r2SCAN+rVV10 gives ordered Cs0.25Li0.75PbCl3 in Im-3, #204 a band centre from the valence band top (filled shells, Cl 3p) of -2.47 eV. r2SCAN+rVV10 predicts that HgGa2Br8 in C2/c has a band centre from the valence band top (filled shells, Br 4p) of -1.51 eV. r2SCAN+rVV10 predicts that the rubidium mercury uranium chloride RbHg2UCl6 in P-3m1, #164 has a band centre from the valence band top (filled shells, U 5f) of -1.28 eV, an electrons per atom (filled shells, Cl 3p) of 5.3 and a band centre from the valence band top (filled shells, Cl 3p) of -2.29 eV. r²SCAN gives the actinium copper sulfide AcCuS2 in P21/c, #14 a band centre from the valence band top (filled shells, S 3p) of -3.15 eV. r2SCAN+rVV10 predicts that the cesium cerium copper selenide Cs2CeCu2Se4 in C2/m, #12 has a band centre from the valence band top (filled shells, Cu 3d) of -1.97 eV, an electrons per atom (filled shells, Se 4p) of 4.8 and a band centre from the valence band top (filled shells, Se 4p) of -2.77 eV. r2SCAN+rVV10 predicts that Tl3CeSb2Te6 in C2/m, #12 has a band centre from the valence band top (filled shells, Te 5p) of -2.40 eV. r²SCAN gives the silver protactinium selenide Ag7PaSe6 in R3, #146 a band centre from the valence band top (filled shells, Se 4p) of -2.45 eV. r²SCAN gives La(SH)3 in P63/m, #176 a band centre from the valence band top (filled shells, S 3p) of -2.52 eV. r2SCAN+rVV10 predicts that the rubidium protactinium sulfide Rb3PaS8 in I-42m, #121 has a band centre from the valence band top (filled shells, S 3p) of -2.78 eV. r²SCAN gives MgSiAsP in I212121, #24 a band centre from the valence band top (filled shells, P 3p) of -2.48 eV. r2SCAN+rVV10 predicts that the barium gallium telluride BaGa4Te7 in Pmn21, #31 has a band centre from the valence band top (filled shells, Te 5s) of -10.72 eV, an electrons per atom (filled shells, Te 5p) of 4.4 and a band centre from the valence band top (filled shells, Te 5p) of -2.22 eV. r2SCAN+rVV10 predicts that NaAgPb2Br6 in R3 has a band centre from the valence band top (filled shells, Br 4p) of -1.94 eV. r²SCAN predicts that orthorhombic Cu2ZnSiS4 has a band centre from the valence band top (filled shells, S 3p) of -4.39 eV. r2SCAN+rVV10 gives the cesium bismuth magnesium telluride CsBiMgTe3 in P21/m, #11 a band centre from the valence band top (filled shells, Te 5s) of -10.03 eV, an electrons per atom (filled shells, Te 5p) of 4.9 and a band centre from the valence band top (filled shells, Te 5p) of -1.46 eV. r2SCAN+rVV10 gives LuSI in Pmmn, #59 a band centre from the valence band top (filled shells, I 5p) of -1.39 eV. r2SCAN+rVV10 predicts that RbTl2ZnCl5 in I4/mcm has a band centre from the valence band top (filled shells, Zn 3d) of -5.88 eV, an electrons per atom (filled shells, Cl 3p) of 5.6 and a band centre from the valence band top (filled shells, Cl 3p) of -2.06 eV. r2SCAN+rVV10 predicts that the potassium sodium tin chloride K2NaSnCl5 in Cmc21, #36 has a band centre from the valence band top (filled shells, Cl 3p) of -2.30 eV. r2SCAN+rVV10 predicts that K6EuBr8 in Fm-3m has a band centre from the valence band top (filled shells, Br 4p) of -4.48 eV. r2SCAN+rVV10 gives ordered Cs1.5Li0.5ThSe3 in C2/m, #12 a band centre from the valence band top (filled shells, Se 4p) of -1.00 eV. r2SCAN+rVV10 gives SbSeBr in Pnma a band centre from the valence band top (filled shells, Br 4p) of -2.19 eV. r²SCAN predicts that the lanthanum titanium sulfide La6Ti3S14 in P3, #143 has a band centre from the valence band top (filled shells, S 3p) of -3.54 eV. r2SCAN+rVV10 gives the potassium manganese hafnium sulfide K2MnHf3S8 in R3m, #160 a band centre from the valence band top (filled shells, S 3p) of -3.02 eV. r2SCAN+rVV10 predicts that Ba3Si2As4 in C2/c, #15 has a band centre from the valence band top (filled shells, As 4p) of -1.93 eV. r2SCAN+rVV10 gives Ac2SeS2 in P-3m1 a band centre from the valence band top (filled shells, S 3p) of -1.61 eV. r²SCAN predicts that the cadmium aluminum rhodium sulfide CdAlRhS4 in P4122, #91 has a band centre from the valence band top (filled shells, S 3p) of -2.84 eV. r2SCAN+rVV10 gives the gallium telluride GaTe in R3m, #160 a band centre from the valence band top (filled shells, Te 5p) of -3.15 eV. r²SCAN predicts that Na4MnGe2Se6 in C2, #5 has a band centre from the valence band top (filled shells, Se 4p) of -2.05 eV. r2SCAN+rVV10 predicts that CsTlAgBr3 in P21/m has a band centre from the valence band top (filled shells, Ag 4d) of -2.35 eV, an electrons per atom (filled shells, Br 4p) of 5.6 and a band centre from the valence band top (filled shells, Br 4p) of -1.54 eV. r2SCAN+rVV10 predicts that Sb2Te2S in Pnma, #62 has a band centre from the valence band top (filled shells, Te 5p) of -2.36 eV, an electrons per atom (filled shells, S 3p) of 4.6 and a band centre from the valence band top (filled shells, S 3p) of -3.05 eV. r2SCAN+rVV10 predicts that SrLaCuTeSe2 in Cmcm, #63 has a band centre from the valence band top (filled shells, Te 5s) of -10.81 eV, an electrons per atom (filled shells, Te 5p) of 4.9, a band centre from the valence band top (filled shells, Te 5p) of -2.39 eV, an electrons per atom (filled shells, Se 4p) of 4.9 and a band centre from the valence band top (filled shells, Se 4p) of -2.46 eV. r²SCAN predicts that the sodium neptunium vanadium sulfide Na3NpV2S6 in C2/m, #12 has a band centre from the valence band top (filled shells, S 3p) of -3.10 eV. r²SCAN gives RbCuZrSe2S in Cmcm a band centre from the valence band top (filled shells, Se 4p) of -2.92 eV, an electrons per atom (filled shells, S 3p) of 4.9 and a band centre from the valence band top (filled shells, S 3p) of -3.67 eV.